DFT results

(100)-oriented CaSrGe surface (P4/nmm), 12.2 Å slab | DFT (r2SCAN) | average nearest-neighbor distance 2.995 Å | distance between the top and bottom atomic planes of the slab 10.75 Å | minimum interatomic distance 2.856 Å
Al2Nb2Hf (P4/mbm), Ge_Al center, 1 of 12 replaced | DFT-PBEsol | substitutional energy -1.1 eV
LuPb2 (I4/mmm), (001) surface, 11.0 Å film | r2SCAN+SOC | surface formation energy 0.4 J/m^2
(110)-oriented RhMnTiHf surface (P4mm), 10.9 Å slab | r2SCAN+rVV10 (remark: doubtful) | N(E) within ~0.2 eV of EF 0.513 states/eV per atom | spin polarization near the Fermi level -28.66 % | largest on-site spin moment 3.541 μ_B
ZnPdZrMg (F-43m), Zr_Mg^{0} center, 32-atom supercell | DFT-PBEsol (remark: doubtful: the average over energy may be far from the value at the Fermi level itself, and can even change the other way) | N(E) within ~0.4 eV of EF 0.498 states/eV per atom
Al3PAsSb (P1), Ti_Al center (site 6 of 6), 1 of 24 replaced | DFT (r2SCAN) | a-axis lattice constant 4.065 Å | lattice parameter b 7.120 Å | c-axis length 10.83 Å | mean dopant–neighbour distance over the 4 closest atoms 2.608 Å | ΔV_atom/V_atom 0.303 %
TaSnTiS6 (Cm), V_S^{0} center (next to 2 Sn and 1 Ti), 27-atom supercell | r2SCAN+D3(BJ) | average outward displacement of the defect's nearest neighbors 0.011 Å | maximum host-atom displacement 0.432 Å
FeRuP4 (P2/m) | DFT (r2SCAN) | minimum interatomic distance 2.225 Å
Zn2Hg3SeTe4 (Imm2) | PET-OMAD-S (machine-learned potential) | formation energy -0.3 eV/atom
SnZr2S6 (P-3m1), Sn_S^{0} center (site 2 of 3), 36-atom supercell, elemental reference states | HSE06+D3(BJ) (remark: doubtful: it includes the strain energy of another functional's geometry) | energy of formation 2.0 eV
Au5Zn2Ga2, (001) film, about 10 Å thick (on the ordered crystal's own axes) | DFT (LDA) | workfunction 4.5 eV
AgPt5 (P4/mmm), V_Pt^{0} center (site 1 of 3), 24-atom supercell, Pt-rich conditions | MS0 (remark: doubtful: it includes the strain energy of another functional's geometry) | energy of formation 0.7 eV
ilmenite lithium metaniobate, Sn_Li center, 1 of 8 replaced | DFT-PBEsol | net spin magnetic moment per cell 1 μ_B | largest on-site spin moment 0.223 μ_B
La3CePt16In4 (P-43m) | hybrid DFT (HSE06) | N(E) within ~0.4 eV of EF 0.469 states/eV per atom
(001)-oriented In4Rh surface (P4/mmm), 6.0 Å slab | PBEsol+DMFT | maximum PM-phase persistent d-shell moment 0.077 μ_B | largest unscreened (instantaneous) d-shell local moment 1.099 μ_B | quasiparticle mass renormalisation 1.040
Al6AgCa (P4/mmm) | r2SCAN+rVV10 | N(E) within ~0.4 eV of EF 0.224 states/eV per atom